DFT results

* BaTa₂O₆ (barium tantalum oxide) in Pbam, No. 55, (100) surface plane, 12.2 Å film: GGA-PBEsol avg. NN distance r_NN 2.004 Å, slab thickness d between the centres of the outermost atoms 11.39 Å, shortest nearest-neighbor distance 1.822 Å